PET-OMat-S (machine-learned potential) run on WPt4Al3 [P4/mmm] finished: shear modulus (Hill average) = 66.86 GPa, Young's modulus (Hill average) = 181.1 GPa, elastic constant C11 = 307.9 GPa, elastic constant C12 = 138.1 GPa, elastic constant C13 = 175.6 GPa, elastic constant C33 = 266.9 GPa
GGA-PBEsol run on K2Ti2F4Br3Cl [I4mm] finished: energy of mixing from KTiF2Cl2 and KTiF2Br2 in the P4/mmm structure = 1.998 meV/atom, Poisson's ratio (Hill average) = 0.283, longitudinal speed of sound in a polycrystal = 4.950 km/s, transverse speed of sound in a polycrystal = 2.724 km/s, elastic Debye temperature = 322.8 K
HSE run on A15 vanadium-gallium, +1.8% shear strain between [110] and [001] (remark: doubtful: the cells may differ in a second way, such as a distortion that only some of them made, so their differences needn't come from the stated change) finished: lowest optical phonon at the zone centre (negative if imaginary) = -147.3 cm⁻¹
r2SCAN+D3(BJ) run on InIBr2 [Cm] (remark: doubtful) finished: electron effective mass = 1.04 m_e
r²SCAN run on LaSnSbO6 [P312] finished: electron effective mass = 0.46 m_e
PET-OMAD-S (machine-learned potential) run on Sr2Ir [Fm-3m] finished: bulk modulus = 43 GPa
GGA-PBEsol run on Ba2YAuO6 [Fm-3m] (remark: doubtful) finished: electron effective mass = 0.48 m_e
optB86b-vdW run on LuInV2O8 [I-4] finished: volume = 11.3 Å³/atom
GGA-PBEsol run on Cs2PbMnBr6 [P-3m1] (remark: doubtful) finished: hole mass (harmonic mean over directions) = 1.907 m_e
HSE run on Sr2Co2GaGe [P4mm], on the lattice of Sr2Ir2GaGe finished: magnetic moment = 0.61 μB/atom
HSE run on K3LaBr6 [C2/m] finished: calculated smallest direct gap = 5.591 eV
HSE run on potassium hydride [Pm-3m], on the lattice of RbH finished: calculated smallest direct gap = 4.500 eV
SevenNet-l3i5 (machine-learned potential) run on Rb4OCl2 [I4/mmm] finished: formation energy = -1.52 eV/atom
vdW-DF2 run on Cd5S2Se3 [R3m], +0.5% biaxial strain in the (0001) plane finished: energy relative to the unstrained cell = 0.233 meV/atom, mean in-plane stress, positive in tension = 0.362 GPa
OFR2 run on PtCu [P4mm] finished: density of states within about 0.2 eV of the Fermi level = 0.863 states/eV per atom
GGA-PBEsol run on Zn3SSe2 [P3m1] finished: lowest optical phonon at the zone centre (negative if imaginary) = 33.56 cm⁻¹